When the reaction PhSH → SPh* + H* (by S-H scission, opening one of the surface's Si-O bonds; PhSH = benzenethiol) on methylated amorphous SiO₂ with 2.8 × 10¹⁴ Si-CH₃/cm² and 1.4 × 10¹⁴ OH/cm² (SiOCH model) (surface cell area 1.45 nm²) is calculated with r²SCAN+rVV10 (remark: not checked against measurements; one patch of a glass that a learned potential made; the slab may have a lower form), the adsorbed-product state energy with respect to the isolated reactants is -1.23 eV. We ran DFT-r2SCAN on oxygen interstitial (O_i) in low-density amorphous InGaZnO₄, density 4.75 g/cc (site forming a peroxide O–O dimer in charge state 0, first O bound to In (2.17, 2.25 Å), second to Zn (2.09 Å) and In (2.16 Å), Fermi energy at the conduction band edge, with respect to ½O₂) (remark: a learned potential made the glass; not checked against measurements, and a related check on crystals missed; one site in one model; includes a lasting rearrangement of the glass) and found that its E^f (q = -2) is -1.42 eV. When a freestanding (001)-oriented tetragonal HfO₂ (P42/nmc) thin film with a thickness of 6 cation layers (atomic oxygen chemisorbed as peroxide, 1 per side in each 25 Å² surface cell, axes of the 3.6 × 3.6 × 5.2 Å cell) is calculated with PBEsol on r²SCAN+rVV10 geometries (remark: not checked against measurements; it may have no barrier to the lower form; only metastable), the surface energy (mean of both faces, relative to the crystal and free O2 at 0 K) is 1.4 J/m2, the excess energy over the bulk monoclinic (P21/c) polymorph and free O₂ molecules at 0 K is 506.0 meV per cation, the oxygen adsorption energy E_ads per adatom in the peroxo configuration, with respect to the clean film and O₂ (exothermic if negative) is -0.064 eV and the vacuum-level difference ΔE_vac between the two sides (absolute value) is 0.10 eV. When an isolated Mo adatom on Ru(0001) with 25% Ta in the top layer is calculated with RPBE (remark: not checked against measurements; the added element's arrangement is assumed), the ΔE_hop, easy direction is 1.356 eV. We ran ωB97M-V//r²SCAN+rVV10 on N2O adsorbed on Si(100)-(2×1), with one F on each dimer atom (coverage 0.85 per nm², reacted: split into N2 (unbound) and O (on Si), 1 N-O bond opened) (remark: not checked against measurements; other products may be lower) and found that its reactive adsorption energy from the gas (negative if exothermic) is -5.97 eV. When SiHI* → SiI* + H* on Mo(321) is calculated with optB88-vdW//rev-vdW-DF2 (remark: the same calculation in rev-vdW-DF2 missed its lab check), the activation energy from the adsorbed reactant is 0.04 eV.